crystal, space group, method, 400–700 nm absorption cross section per volume of a sphere in water in the small-particle limit [μm²/μm³], 700–1350 nm absorption cross section per volume of a sphere in water in the small-particle limit [μm²/μm³]
CoPd7, Fm-3m, r²SCAN, 16, 3.2